First-principles data

Formula	Case	Functional	Remark	Frequency of the a-polarised soft phonon [cm-1]	Soft phonon frequency for polarization along b [cm-1]	Frequency of the c-polarised soft phonon [cm-1]	Ratio of the soft-mode dielectric strength to the ionic permittivity along a	Proportion of the ionic dielectric response along b arising from the soft phonon	Δε$_{soft}$/ε$_{ion}$ along c
anatase-phase TiO$_2$	(101) thin film, 0% in-plane biaxial strain, I41/amd, in the ideal anatase cell setting	r2SCAN+rVV10	this method missed its lab check; r2SCAN+rVV10 missed a lab check of how strain shifts anatase's soft mode	240	240	340	0.82	0.82	1